Simulation summary

formula & system & theory & remark & result \\
\hline
2-atom copper nucleus on the graphene surface & lowest-energy structure found, unreacted with the surface & rev-vdW-DF2 & the same calculation in r2SCAN+rVV10 missed its lab check & binding energy per atom against isolated adatoms (positive if bound) 1.11 eV; energy to detach one atom as an isolated adatom 2.21 eV; energy per atom relative to the bulk metal 2.09 eV; binding energy per atom against free atoms (positive if bound) 1.51 eV \\
beta-silicon carbide & $\mathrm{O_{C}}$-$\mathrm{Va_{C}}$ complex, charge-state-specific ground-state geometry & r2SCAN meta-GGA & not checked against measurements & transition level above valence band (+1/0) 1.41 eV; pressure coefficient of the transition level's height above the valence band (+1/0) 5 meV/GPa; pressure coefficient of the transition level's depth below the conduction band (+1/0) -8 meV/GPa \\